DFT results

We ran PBE on CdHgSeTe (P3m1) and found that its lowest optical phonon at the zone centre (negative if imaginary) is 22.59 cm⁻¹.
When Ti3Mo3Al2C4 (P3m1) is calculated with PET-OMat-S (machine-learned potential), the lowest optical phonon at the zone centre (negative if imaginary) is 65.18 cm⁻¹.
We ran PET-MAD-S 1.6+D3(BJ) (machine-learned potential) on cadmium telluride (under biaxial strain of +1% in the (111) plane) and found that its lowest optical phonon at the zone centre (negative if imaginary) is 135.1 cm⁻¹.
When wurtzite mercury telluride is calculated with SevenNet-l3i5 (machine-learned potential), the lowest optical phonon at the zone centre (negative if imaginary) is 20.87 cm⁻¹.
When CdZnHg2Te4 (P-42m) (under uniaxial strain of +3% in the [001] direction) is calculated with CHGNet 0.3.0 (machine-learned potential), the lowest optical phonon at the zone centre (negative if imaginary) is -26.72 cm⁻¹.
When beta-tin nitride is calculated with LDA, the lowest optical phonon at the zone centre (negative if imaginary) is 63.71 cm⁻¹.
We ran MACE-MPA-0 (machine-learned potential) on Ga4InN5 (R-3m) and found that its lowest optical phonon at the zone centre (negative if imaginary) is 64.90 cm⁻¹.
We ran r²SCAN on hcp rhenium (under biaxial strain of +1.5% in the (0001) plane) and found that its lowest optical phonon at the zone centre (negative if imaginary) is 40.08 cm⁻¹.